Li₆Ca₃MgP₂N₈ in P1, No. 1 by r²SCAN → formation energy per atom -1.0 eV per atom
Cr₄ZrN₅ in C2/m, No. 12 by r²SCAN → formation energy per atom -1.0 eV per atom
Sr₃GaSb₃ in P2₁/c, No. 14 by r2SCAN+rVV10 → formation energy per atom -1.1 eV per atom
ZnO in P6₃, No. 173 by HSE06 → formation energy per atom -1.5 eV per atom; vs experimental value: ZnO (wurtzite, P63mc): formation enthalpy = -83.17 kcal/mol, or -1.803 eV/atom